Computed values

Within PET-OMAD-S (machine-learned potential), Cd4TeSe2S in P-42m is found to have a bulk elastic modulus of 50 GPa.
A neutral O vacancy (next to 3 Al) in ScAl3O6 in Cm (30-atom cell) was studied in DFT-PBE, where its average nearest-neighbor outward relaxation at the defect site equals -0.099 Å and its maximum host-atom displacement equals 0.178 Å.
Within DFT-PBE, a (11-20) film of In2PSb (about 8 Å thick (on the ordered crystal's own axes), with As for the outermost P) (remark: doubtful) is found to have an electronic DOS in a window of about ±0.2 eV centered on the Fermi energy of 0.522 states/eV per atom.
Within DFT-PBE, In3Ga3AsPSb4 in Cm, monoclinic is found to have a ΔE_mix vs. Cm In3Ga3As2Sb4 and Cm In3Ga3P2Sb4 of 2.858 meV atom⁻¹.